Simulation summary

formula & case & method & remark & result \\
\hline
amorphous HfO2 with 6.7 OH/nm² & reaction GaCl3 → GaCl2* + Cl* at a full inhibitor layer of (dimethylamino)trimethylsilane (bound by SiMe3(NMe2) + H* → SiC3H9* + C2H7N; 2.5 per nm²), 10 Pa gas pressure, 1.19 nm² cell & transition-state theory on optB88-vdW//r2SCAN+rVV10 & not checked against measurements; one patch of a glass that a learned potential made; with estimated vibrations & log10 of the rate constant of the reaction from the adsorbed state in s⁻¹ (250 °C) -0.1 \\
bare Ru(0001) & reaction Ru(tmm)(CO)3 → Ru(tmm)(CO)2* + CO* (Ru(tmm)(CO)3 = tricarbonyl(trimethylenemethane)ruthenium) at a full inhibitor layer of pinacolborane (bound by HBpin → BC6H12O2* + ½ H2; 2.5 per nm²), 1.57 nm² cell, gas at 10 Pa & transition-state theory on r2SCAN+rVV10 & not checked against measurements; from a constrained structure, not a true saddle; the final products' energy is unknown; the inhibitors move aside, over an unknown barrier; the top may be a constrained point on the way into the layer; with estimated vibrations & log10 of the net rate per site in s⁻¹, ignoring competing reactions (150 °C) -29.6; log10 of the net rate per site in s⁻¹, ignoring competing reactions (250 °C) -24.1; log10 of the net rate per site in s⁻¹, ignoring competing reactions (350 °C) -20.3 \\
clean TiN (100) facet & RuO4 adsorbed on a full inhibitor layer of benzaldehyde (bound by benzaldehyde → benzaldehyde*; 2.2 per nm²), surface cell area 1.78 nm² & r2SCAN+rVV10 & not checked against measurements & molecular adsorption energy (negative if bound) -6.34 eV \\
bare tungsten(110) & reaction Ru(tmm)(CO)3 → C7H5O3Ru* + H* (by C-H scission; Ru(tmm)(CO)3 = tricarbonyl(trimethylenemethane)ruthenium) at a full inhibitor layer of pyridine (bound by pyridine → C5H4N* + ½ H2; 4.7 per nm²), less one molecule per cell,, 10 Pa gas pressure, 1.48 nm² cell & transition-state theory on rev-vdW-DF2//r2SCAN+rVV10 & not checked against measurements; assumes that the H is carried off; the inhibitors move aside, over an unknown barrier; the top may be a constrained point on the way into the layer; with estimated vibrations & log10 of the net rate per site in s⁻¹, ignoring competing reactions (150 °C) -2.1; log10 of the net rate per site in s⁻¹, ignoring competing reactions (250 °C) -2.3; log10 of the net rate per site in s⁻¹, ignoring competing reactions (350 °C) -2.5 \\
amorphous SiO2 with 4.1 OH/nm² & (cyclopentadienyl)tris(dimethylamido)hafnium adsorbed on a full inhibitor layer of CF3COOH (bound by CF3COOH + OH* → C2O2F3* + H2O; 3.4 per nm²), less one molecule per cell,, surface cell area 1.45 nm² & transition-state theory on optB88-vdW//r2SCAN+rVV10 & not checked against measurements; one patch of a glass that a learned potential made; the slab has a lower form; with estimated vibrations & Arrhenius activation energy of molecular desorption (250 °C) 0.98 eV; log10 of the rate constant of molecular desorption in s⁻¹ (150 °C) 7.4; log10 of the rate constant of molecular desorption in s⁻¹ (250 °C) 9.6; log10 of the rate constant of molecular desorption in s⁻¹ (350 °C) 11.1 \\